Simulation summary

tetragonal Mn₂Fe₂Ni in I4mm, tetragonal, +0.5% uniaxial strain along [001]
functional: DFT (r2SCAN)
average lateral strain: -0.407 %

rhombohedral ordered Ge₀.₅Si₅.₅C in R3m, rhombohedral, -0.8% uniaxial strain along [0001]
functional: DFT (r2SCAN)
average lateral strain: 0.172 %

Ba2OsBiO6 in R-3, -0.75% uniaxial strain along [1-100]
functional: hybrid DFT (HSE06)
remark: not the ground state; doubtful: the cells may differ in a second way, such as a distortion that only some of them made, so their differences needn't come from the stated change
average lateral strain: 0.450 %

rhombohedral ScCuO₂, -2.4% uniaxial strain along [0001]
functional: DFT (r2SCAN)
average lateral strain: 0.919 %

CuAl2-type Zr₂Ni, +1.5% uniaxial strain along [110]
functional: DFT (r2SCAN)
average lateral strain: -0.700 %

SiO2 in P6322, +0.8% uniaxial strain along [0001]
functional: hybrid DFT (HSE06)
average lateral strain: -0.294 %

Nb3Co2Cu in P-3m1, -2% uniaxial strain along [11-20]
functional: DFT (r2SCAN)
average lateral strain: 0.697 %

BeZnS2 in P3m1, -3% uniaxial strain along [1-100]
functional: DFT (r2SCAN)
average lateral strain: 0.773 %

trigonal Ga₃AlN₂P₂ in P3m1, trigonal, +1.5% uniaxial strain along [11-20]
functional: DFT-PBEsol
average lateral strain: -0.417 %

trigonal ordered Mg₀.₂₅Cd₀.₇₅Te in P3m1, trigonal, -1% uniaxial strain along [1-100]
functional: hybrid DFT (HSE06)
average lateral strain: 0.330 %

rhombohedral CdInAsS in R3m, rhombohedral, +1.5% uniaxial strain along [0001]
functional: hybrid DFT (HSE06)
average lateral strain: -0.372 %

3R-NbSe2 in R3m, -1.5% uniaxial strain along [11-20]
functional: r²SCAN+D3(BJ)
average lateral strain: 0.340 %

Ca3Cu2Zn2P4 in P-3m1, -1.5% uniaxial strain along [0001]
functional: DFT (r2SCAN)
average lateral strain: 0.242 %

trigonal Ga₂BP₃ in P3m1, trigonal, -1.2% uniaxial strain along [0001]
functional: DFT (r2SCAN)
average lateral strain: 0.233 %

tetragonal Sc₈Zr₂ZnHg in I4/mmm, tetragonal, +2% uniaxial strain along [110]
functional: DFT (r2SCAN)
average lateral strain: -0.564 %

tetragonal W₈Hg in I4/mmm, tetragonal, +1.2% uniaxial strain along [001]
functional: DFT (r2SCAN)
average lateral strain: -0.397 %

wurtzite boron phosphide, -2.4% uniaxial strain along [0001]
functional: DFT (r2SCAN)
average lateral strain: 0.111 %

Ba2ZnF6 in P-3m1, -1.5% uniaxial strain along [0001]
functional: DFT (r2SCAN)
average lateral strain: 0.510 %

trigonal GaAl₂P₃ in P3m1, trigonal, +2% uniaxial strain along [0001]
functional: DFT-PBEsol
average lateral strain: -0.400 %

tetragonal Ti₂VSi₂ in P4/mbm, tetragonal, +0.5% uniaxial strain along [110]
functional: DFT (r2SCAN)
average lateral strain: -0.138 %

Li2TlGaTe4 in I-4, +2% uniaxial strain along [001]
functional: DFT (r2SCAN)
average lateral strain: -0.803 %

white tin (tin), -3% uniaxial strain along [110]
functional: DFT (r2SCAN)
average lateral strain: 0.843 %

rhombohedral ordered PbS₀.₆Se₀.₄ in R-3m, rhombohedral, -1.5% uniaxial strain along [0001]
functional: DFT (r2SCAN)
average lateral strain: 0.513 %

rhombohedral RhAl₃S₆ in R-3, rhombohedral, -0.8% uniaxial strain along [0001]
functional: DFT (r2SCAN)
average lateral strain: 0.177 %

tetragonal NiCu₂ in I4/mmm, tetragonal, -0.8% uniaxial strain along [110]
functional: DFT (r2SCAN)
average lateral strain: 0.338 %

trigonal ordered Sc₀.₅Al₀.₅N in P3m1, trigonal, -1.5% uniaxial strain along [11-20]
functional: DFT (r2SCAN)
average lateral strain: 0.507 %

tetragonal SrCu₂O₂ in I4₁/amd, tetragonal, -0.8% uniaxial strain along [110]
functional: DFT (r2SCAN)
average lateral strain: 0.243 %

tetragonal In₂BP₃ in I-4m2, tetragonal, -3% uniaxial strain along [001]
functional: DFT (r2SCAN)
average lateral strain: 1.116 %

hexagonal ordered Sn₀.₅Ge₀.₅ in P-6m2, hexagonal, +1.5% uniaxial strain along [0001]
functional: DFT (r2SCAN)
average lateral strain: -0.218 %

trigonal ScInAlN₃ in P3m1, trigonal, -0.75% uniaxial strain along [1-100]
functional: DFT (r2SCAN)
average lateral strain: 0.186 %

rhombohedral BeZnSe₂ in R3m, rhombohedral, +1% uniaxial strain along [0001]
functional: DFT (r2SCAN)
average lateral strain: -0.223 %

rhombohedral Sc₂InGaN₄ in R3m, rhombohedral, +2.4% uniaxial strain along [0001]
functional: DFT-PBEsol
average lateral strain: -0.423 %